Simulation summary

* a-SiO₂ slab with 4.1 surface OH per nm², reaction [C2H3O2]* + HfCl4 → Cl* + [C2H3O2]HfCl3 at a full inhibitor layer of acetic acid (bound by AcOH + OH* → C2H3O2* + H2O; 3.4 per nm²), 1.45 nm² cell, gas at 10 Pa: transition-state theory on HSE06-D3(BJ)//r2SCAN+rVV10 (remark: not checked against measurements; an unconfirmed saddle; one patch of a glass that a learned potential made; the separated products may be too high; the slab has a lower form; with estimated vibrations) common logarithm of the net per-site reaction rate in s⁻¹ at 150 °C, competition from other reactions ignored -3.2, common logarithm of the net per-site reaction rate in s⁻¹ at 250 °C, competition from other reactions ignored -0.7, common logarithm of the net per-site reaction rate in s⁻¹ at 350 °C, competition from other reactions ignored -0.6